{"compound": "MoVN2", "space_group": "#123", "method": "DFT-PBE", "remark": "doubtful", "density of states within about 0.2 eV of the Fermi level [states/eV per atom]": 0.764}
{"compound": "TaSn2S4Se2", "space_group": "#156", "system": "constrained to the VSn2S4Se2 lattice", "method": "PBE+D3(BJ)", "density of states within about 0.2 eV of the Fermi level [states/eV per atom]": 0.252}